Calculated properties

Compound  Space group  Functional  Result
tetragonal Pt3ZnAl2  P4/mmm, No. 123  DFT (r2SCAN)  mean Bader charge (Pt) -1.66 e; mean Bader charge (Zn) 0.61 e; mean Bader charge (Al) 2.19 e
Ra2YOsO6  Fm-3m  DFT (r2SCAN)  mean Bader charge (Ra) 1.61 e; mean Bader charge (Y) 2.19 e; mean Bader charge (Os) 2.32 e; mean Bader charge (O) -1.29 e
orthorhombic ZrCoGe  Pnma, No. 62  DFT (r2SCAN)  mean Bader charge (Zr) 1.53 e; mean Bader charge (Co) -0.51 e; mean Bader charge (Ge) -1.02 e
Ba2RhPt3Ga4  P-4m2  DFT (r2SCAN)  mean Bader charge (Ba) 1.29 e; mean Bader charge (Rh) -0.61 e; mean Bader charge (Pt) -1.23 e; mean Bader charge (Ga) 0.43 e
orthorhombic Ca2LaIn3  Cmmm, No. 65  DFT (r2SCAN)  mean Bader charge (Ca) 1.31 e; mean Bader charge (La) 1.20 e; mean Bader charge (In) -1.28 e
monoclinic Y2WCrSi2C  Cm, No. 8  DFT (r2SCAN)  mean Bader charge (Y) 1.70 e; mean Bader charge (W) 0.15 e; mean Bader charge (Cr) 0.54 e; mean Bader charge (Si) -1.15 e; mean Bader charge (C) -1.80 e
rhombohedral Ni3TiSn2(PO4)6  R3, No. 146  r2SCAN+U  mean Bader charge (Ni) 1.45 e; mean Bader charge (Ti) 2.45 e; mean Bader charge (Sn) 2.68 e; mean Bader charge (P) 3.89 e; mean Bader charge (O) -1.48 e
tetragonal Cs5Au4F  I4, No. 79  DFT (r2SCAN)  mean Bader charge (Cs) 0.80 e; mean Bader charge (Au) -0.78 e; mean Bader charge (F) -0.89 e
SrHfS3  C2/m  DFT (r2SCAN)  mean Bader charge (Sr) 1.54 e; mean Bader charge (Hf) 2.26 e; mean Bader charge (S) -1.27 e
LaCuO3  Pm-3m  DFT (r2SCAN)  mean Bader charge (La) 2.18 e; mean Bader charge (Cu) 1.42 e; mean Bader charge (O) -1.20 e
orthorhombic Sm3Ir2Si2  Cmcm, No. 63  DFT (r2SCAN)  mean Bader charge (Sm) 1.44 e; mean Bader charge (Ir) -2.01 e; mean Bader charge (Si) -0.16 e
SrPtZn11  C2/m  DFT (r2SCAN)  mean Bader charge (Sr) 1.33 e; mean Bader charge (Pt) -1.23 e; mean Bader charge (Zn) -0.01 e
orthorhombic CaCuZn3  Cmcm, No. 63  DFT (r2SCAN)  mean Bader charge (Ca) 1.33 e; mean Bader charge (Cu) -0.39 e; mean Bader charge (Zn) -0.32 e
orthorhombic CaIrGa3Al  Pmma, No. 51  DFT (r2SCAN)  mean Bader charge (Ca) 1.36 e; mean Bader charge (Ir) -2.26 e; mean Bader charge (Ga) -0.05 e; mean Bader charge (Al) 1.06 e
orthorhombic CsCuPdF5  Imma, No. 74  r2SCAN+U  mean Bader charge (Cs) 0.94 e; mean Bader charge (Cu) 1.48 e; mean Bader charge (Pd) 1.09 e; mean Bader charge (F) -0.70 e
orthorhombic La4As2P  Cmcm, No. 63  r2SCAN+rVV10  mean Bader charge (La) 1.38 e; mean Bader charge (As) -1.82 e; mean Bader charge (P) -1.89 e
monoclinic Ag5Co2F12  C2/m, No. 12  r2SCAN+U  mean Bader charge (Ag) 0.93 e; mean Bader charge (Co) 1.92 e; mean Bader charge (F) -0.71 e
monoclinic KTl3Br6  P21/c, No. 14  r2SCAN+rVV10  mean Bader charge (K) 0.84 e; mean Bader charge (Tl) 0.86 e; mean Bader charge (Br) -0.57 e
monoclinic CrS6F2  C2/m, No. 12  r2SCAN+rVV10  mean Bader charge (Cr) 1.56 e; mean Bader charge (S) 0.00 e; mean Bader charge (F) -0.78 e
hexagonal BaY2Zn6  P6/mmm, No. 191  DFT (r2SCAN)  mean Bader charge (Ba) 1.05 e; mean Bader charge (Y) 1.62 e; mean Bader charge (Zn) -0.72 e
tetragonal SrPt2Sb2  I4/mmm, No. 139  DFT (r2SCAN)  mean Bader charge (Sr) 1.46 e; mean Bader charge (Pt) -0.95 e; mean Bader charge (Sb) 0.21 e
Rb2Tl2Se2S  C2/m  r2SCAN+rVV10  mean Bader charge (Rb) 0.81 e; mean Bader charge (Tl) 0.56 e; mean Bader charge (Se) -0.91 e; mean Bader charge (S) -0.92 e
monoclinic RhPt6Au  C2/m, No. 12  DFT (r2SCAN)  mean Bader charge (Rh) 0.33 e; mean Bader charge (Pt) -0.06 e; mean Bader charge (Au) 0.03 e
orthorhombic TlCoUS3  Cmcm, No. 63  DFT (r2SCAN)  mean Bader charge (Tl) 0.67 e; mean Bader charge (Co) 0.62 e; mean Bader charge (U) 2.00 e; mean Bader charge (S) -1.10 e
Sc4Ni2ZnGa  R-3m  DFT (r2SCAN)  mean Bader charge (Sc) 1.48 e; mean Bader charge (Ni) -1.59 e; mean Bader charge (Zn) -1.28 e; mean Bader charge (Ga) -1.46 e
tetragonal Li6ZnO4  P42/nmc, No. 137  DFT (r2SCAN)  mean Bader charge (Li) 0.87 e; mean Bader charge (Zn) 1.17 e; mean Bader charge (O) -1.61 e
hexagonal Sr2Pt3Zn  P63/mmc, No. 194  DFT (r2SCAN)  mean Bader charge (Sr) 1.33 e; mean Bader charge (Pt) -0.99 e; mean Bader charge (Zn) 0.30 e
cubic HfCoRhIn  F-43m, No. 216  DFT (r2SCAN)  mean Bader charge (Hf) 1.60 e; mean Bader charge (Co) -0.46 e; mean Bader charge (Rh) -1.37 e; mean Bader charge (In) 0.22 e
tetragonal PdSO4  P42/m, No. 84  DFT (r2SCAN)  mean Bader charge (Pd) 1.05 e; mean Bader charge (S) 4.05 e; mean Bader charge (O) -1.27 e
rhombohedral Tb7NiI12  R-3, No. 148  r2SCAN+rVV10  mean Bader charge (Tb) 1.59 e; mean Bader charge (Ni) -2.71 e; mean Bader charge (I) -0.70 e
orthorhombic MgNiRuGa  Pmmm, No. 47  DFT (r2SCAN)  mean Bader charge (Mg) 1.59 e; mean Bader charge (Ni) -0.63 e; mean Bader charge (Ru) -1.10 e; mean Bader charge (Ga) 0.15 e
cubic La4Pd12Si  Im-3m, No. 229  DFT (r2SCAN)  mean Bader charge (La) 1.55 e; mean Bader charge (Pd) -0.57 e; mean Bader charge (Si) 0.66 e